According to r²SCAN, Au2 Hg2 Mg1 Y1 (P$\bar{3}$m1) has a formation energy of -0.50 eV per atom.